DFT results

otherwise clean Si0.5Ge0.5(001)-2×1, strained to the lattice of Si (−2.0%), reaction SiH2Cl* → SiH2* + Cl* (decomposition of an adsorbed fragment; the group's Cl moves to a surface Si atom that is three or more bonds from its site, and its Si atom bonds to a surface Si atom that is two bonds from its site) at the two atoms of one dimer (Si-SiH2Cl and Si-Cl), 2.36 nm² cell by r2SCAN+rVV10 (remark: a state with two lone dangling bonds may have a lower, spin-polarized form; one random arrangement of the alloy; the reference surface relaxed to a lower form) → Cl–Si distance for the bond formed in the reaction, in the product 2.08 Å, Si-Si bond length of the newly formed bond in the product 2.39 Å